Computed values

HSEsol+SOC predicts that HfZrSnS6 [Cm] (remark: doubtful: it includes the strain energy of another functional's geometry) has a mixing enthalpy with respect to C2/m Hf₂SnS₆ and C2/m Zr₂SnS₆ of 0.198 meV atom⁻¹.